{"compound": "Sc2InGaO6", "space_group": "No. 146", "system": "-1.5% uniaxial strain along [1-100]", "method": "r2SCAN", "volume [A^3/atom]": 11.4}
{"compound": "TiNi3", "space_group": "No. 221", "system": "on the lattice of TiPt3", "method": "LDA", "magnetic moment per atom [Bohr magnetons per atom]": 0.00}